Task: estimate the rev-vdW-DF2 result for Sb substituting for Nb in Ta6Nb2CN3 (P2/m) (1 in 4).
Answer: density of states N(E) averaged over approximately E_F ± 0.4 eV 0.463 states/eV per atom

Task: estimate the PBEsol result for hafnium incorporated on the rhodium sublattice (HfRh) in B2 RhIn (1 in every 16 substituted).
Answer: density of states N(E) averaged over approximately E_F ± 0.4 eV 0.536 states/eV per atom

Q: What does LDA give for a neutral Se vacancy (site 2 of 10) in Ta3MoVSe10 (R3m) (45-atom cell)?
A: The density of states N(E) averaged over approximately E_F ± 0.4 eV is 0.575 states/eV per atom, the spin polarization near the Fermi level is 4.00 %, the total spin magnetic moment of the cell is 1.468 Bohr magnetons and the max. atomic spin moment m_s is 0.537 Bohr magnetons.

Q: What does r2SCAN+SOC give for neutral scandium on the selenium site (ScSe) in YScSe₂ (P3̄m1, #164) (36-atom host supercell)?
A: The density of states N(E) averaged over approximately E_F ± 0.4 eV is 0.681 states/eV per atom.

Q: What does HSE06 give for neutral gold on the copper site (AuCu) (13-fold site) in Au₄Cu₃ (I4/mmm, #139) (35-atom host supercell)?
A: The density of states N(E) averaged over approximately E_F ± 0.4 eV is 0.236 states/eV per atom.

Task: estimate the r2SCAN+rVV10 result for a neutral bromine vacancy defect (VBr) (site 2 of 2) in WTlOBr₄ (C2/m, #12) (28-atom host supercell).
Answer: density of states N(E) averaged over approximately E_F ± 0.4 eV 0.581 states/eV per atom

Task: estimate the HISS result for platinum incorporated on the palladium sublattice (PtPd) in ErPdCu₄ (F4̄3m, #216) (1 in every 4 substituted) (remark: doubtful: the cells may be in different spin or electronic states, so their differences needn't come from the stated change).
Answer: density of states N(E) averaged over approximately E_F ± 0.4 eV 0.364 states/eV per atom, spin polarization near the Fermi level 6.79 %, total spin magnetic moment of the cell 13.72 Bohr magnetons and max. atomic spin moment m_s 3.094 Bohr magnetons

Task: estimate the HSE06 result for a neutral gold vacancy defect (VAu) in AuAgIn₄ (P4/mmm, #123) (24-atom host supercell).
Answer: density of states N(E) averaged over approximately E_F ± 0.4 eV 0.331 states/eV per atom

Task: estimate the HSE06 result for Si substituting for Pt (site 2 of 2) in D024 TiPt3 (P63/mmc) (1 in 24).
Answer: density of states N(E) averaged over approximately E_F ± 0.4 eV 0.342 states/eV per atom

Q: What does PBEsol give for a neutral niobium vacancy defect (VNb) (next to 1 C and 5 N) in Nb₃CN₂ (Cmc2₁, #36) (24-atom host supercell)?
A: The density of states N(E) averaged over approximately E_F ± 0.4 eV is 0.350 states/eV per atom.

Task: estimate the r²SCAN result for a neutral nickel interstitial (Niᵢ) in Ti₆NiBi₂ (P31m, #157) (27-atom host supercell).
Answer: density of states N(E) averaged over approximately E_F ± 0.4 eV 0.830 states/eV per atom

Q: What does r²SCAN give for Pt substituting for Cu in PdCu4Sb (F-43m) (1 in 16)?
A: The density of states N(E) averaged over approximately E_F ± 0.4 eV is 0.410 states/eV per atom.

Q: What does r²SCAN give for Nb substituting for Pt in B20 PtAl (P213) (1 in 16)?
A: The density of states N(E) averaged over approximately E_F ± 0.4 eV is 0.307 states/eV per atom.

Task: estimate the HSE12s result for VMo₄Si₁₀ (I4/mmm, #139).
Answer: density of states N(E) averaged over approximately E_F ± 0.4 eV 0.159 states/eV per atom

Q: What does r²SCAN give for Ca₂Cu₃AlGe₄ (P4̄m2, #115)?
A: The density of states N(E) averaged over approximately E_F ± 0.4 eV is 0.255 states/eV per atom.

Task: estimate the TM result for indium incorporated on the aluminum sublattice (InAl) (next to 1 N) in Al₈C₃N₄ (R3̄m, #166) (1 in every 24 substituted).
Answer: density of states N(E) averaged over approximately E_F ± 0.4 eV 0.099 states/eV per atom

Q: What does r²SCAN give for a neutral phosphorus vacancy defect (VP) (site 1 of 2) in TaWMo₄P₆ (P1, #1) (36-atom host supercell)?
A: The density of states N(E) averaged over approximately E_F ± 0.4 eV is 0.496 states/eV per atom.

Task: estimate the OFR2 result for neutral aluminum on the iridium site (AlIr) in Ir₂RhAl₃ (P4/mmm, #123) (24-atom host supercell).
Answer: density of states N(E) averaged over approximately E_F ± 0.4 eV 0.343 states/eV per atom

Task: estimate the r²SCAN result for Nb substituting for Mo (site 1 of 3) in TaW3Mo3N7 (Cm) (1 in 9).
Answer: density of states N(E) averaged over approximately E_F ± 0.4 eV 0.458 states/eV per atom

Q: What does BEEF-vdW give for Hf substituting for La (site 2 of 2) in La6RuIr2Rh (R3) (1 in 18)?
A: The density of states N(E) averaged over approximately E_F ± 0.4 eV is 0.613 states/eV per atom.

Q: What does HSE06 give for tin incorporated on the indium sublattice (SnIn) (next to 4 In, 4 Mg and 4 Y) in Mg₂YIn₃ (C2/m, #12) (1 in every 18 substituted)?
A: The density of states N(E) averaged over approximately E_F ± 0.4 eV is 0.340 states/eV per atom.

Task: estimate the v2-sregTM result for niobium incorporated on the titanium sublattice (NbTi) in TiMo₃Si₂C₆ (P3m1, #156) (1 in every 4 substituted).
Answer: density of states N(E) averaged over approximately E_F ± 0.4 eV 0.450 states/eV per atom

Task: estimate the r²SCAN result for sulfur incorporated on the arsenic sublattice (SAs) (site 2 of 3) in In₆As₅Sb (P1̄, #2) (1 in every 10 substituted).
Answer: density of states N(E) averaged over approximately E_F ± 0.4 eV 0.400 states/eV per atom

Task: estimate the HSE06 result for P substituting for Se (site 2 of 2) in Sc4Se3S (Cmmm) (1 in 12).
Answer: density of states N(E) averaged over approximately E_F ± 0.4 eV 0.386 states/eV per atom